Calculated properties

Compound & Symmetry & System & Functional & Result \\
\hline
Zn$_{3}$LaO$_{4}$ & P$\bar{4}$3m & - & PBE & DOS within ~0.4 eV of E$_{F}$ 0.131 states/eV per atom; maximum phonon frequency at Γ (simulation cell) 519.8 cm^-1; E$_{mix}$ (ref. ZnO and LaO, both F$\bar{4}$3m) -12.51 meV per atom \\
CdAs2 & I4122 & Se substituting for As, 25% Se & SCAN & calculated ε(lowest unoccupied) − ε(highest occupied) 0.000 eV \\